Computed values

Ag3Cu2NiIn2 (R3m) / SevenNet-l3i5 (machine-learned potential) / mean atomic volume 17 Å³/atom
RhBaO$_3$ (P6$_3$/mmc) / r2SCAN meta-GGA / formation energy from the elements -1.9 eV/atom